Compound, Case, Method, Remark, Result
"F-covered SiO2(0001) (α-quartz, 9.7 F/nm²)", "etch step (*O)SiF3 + HF(g) + HF(g) → *OH + HF(g) + SiF4(g) (HF breaking the last Si-O back bond, with a second HF as the proton's relay; once the site has reacted with 1 HF), 1.44 nm² supercell", HSE06-D3(BJ)//r2SCAN+rVV10, r2SCAN+rVV10 missed its lab check on barriers; a higher saddle may lie on the way; the saddle covers only a later part of the step, ΔE‡ measured from the separated reactants 0.94 eV
clean Ru(0001), "reaction MoCl5 → MoCl4* + Cl* at a full inhibitor layer of trimethoxy(propyl)silane (bound by Si(nPr)(OMe)3 → SiC6H15O3* + ½ H2; 1.9 per nm²), less one molecule per cell,, 1.57 nm² surface unit cell", rev-vdW-DF2//r2SCAN+rVV10, not checked against measurements, "transition-state energy referenced to the reactants at infinite separation -5.28 eV; activation energy from the adsorbed state 0.17 eV; shift of the transition-state energy by the inhibitor, inhibited less uninhibited surface, each at its best site -0.20 eV"
amorphous Si3N4 with 4.3 NH2 and 4.3 NH per 100 Å² of surface, "reaction [CHO2]* + MoCl5 → Cl* + [CHO2]MoCl4 at a full inhibitor layer of HCOOH (bound by HCOOH + NH2* → CHO2* + NH3; 4.3 per nm²), less one molecule per cell,, 1.16 nm² surface unit cell", r2SCAN+rVV10, not checked against measurements; an unconfirmed saddle; its edge-sharing tetrahedra may be unusually reactive; one patch of a glass that a learned potential made; the slab has a lower form, transition-state energy referenced to the reactants at infinite separation 0.51 eV; activation energy from the adsorbed state 1.78 eV
amorphous HfO2 with 6.7×10¹⁴ OH/cm², "reaction O-H* + HfCp2Me2 → O-Hf(C5H5)Me2* + CpH (HfCp2Me2 = bis(cyclopentadienyl)dimethylhafnium) at a full inhibitor layer of (dimethylamino)trimethylsilane (bound by SiMe3(NMe2) + H* → SiC3H9* + C2H7N; 2.5 per nm²), 1.19 nm² surface unit cell", optB88-vdW//r2SCAN+rVV10, "not checked against measurements; from a constrained structure, not a true saddle; one patch of a glass that a learned potential made", "transition-state energy referenced to the reactants at infinite separation 1.22 eV; activation energy from the adsorbed state 2.24 eV; shift of the transition-state energy by the inhibitor, inhibited less uninhibited surface, each at its best site 1.31 eV"
amorphous Al2O3 with 7.2 OH per nm², "reaction [C4H9O3P]H* + MoF6 → [C4H9O3P]MoF5* + HF at a full inhibitor layer of butylphosphonic acid (bound by BuPO3H2 + OH* → PC4H10O3* + H2O; 5.4 per nm²), 1.11 nm² cell", r2SCAN+rVV10, not checked against measurements; one patch of a glass that a learned potential made; the reference layer relaxed to a lower form; the slab has a lower form, transition-state energy referenced to the reactants at infinite separation 0.99 eV; activation energy from the adsorbed state 1.38 eV; adsorbed-product state energy with respect to the isolated reactants 0.29 eV; ΔE_rxn (separated reactants → separated products) 0.46 eV
bare W(110), "reaction SiH2(NEt2)2 → SiH2(NEt2)* + NEt2* (SiH2(NEt2)2 = bis(diethylamino)silane) at a full inhibitor layer of (dimethylamino)trimethylsilane (bound by SiMe3(NMe2) → SiC5H14N* + ½ H2; 2.0 per nm²), 1.48 nm² cell", rev-vdW-DF2//r2SCAN+rVV10, "not checked against measurements; other bonds change too; the inhibitors move aside, over an unknown barrier; the top may be a constrained point on the way into the layer", "transition-state energy referenced to the reactants at infinite separation 0.11 eV; shift of the transition-state energy by the inhibitor, inhibited less uninhibited surface, each at its best site 3.24 eV"